Simulation summary

When Ti replacing Rh at the coincidence interface of RhAl(110) with O-terminated α-quartz SiO2(0001) (one impurity atom per 1.25 nm², near-coincidence match of 10:6 surface cells, in-plane rotation 0°, misfit accommodated by straining SiO2 0.9% and -1.1%) is calculated with r2SCAN meta-GGA (remark: not checked against measurements; an idealized interface, with no sites tried inside the SiO2; the partner has distorted; the conductor would break within itself first; the fracture surfaces are metastable; the bare oxygen-rich face may have a lower form), the surface segregation energy of a substitutional solute from bulk RhAl onto the RhAl fracture surface (< 0 when bound) is -3.83 eV.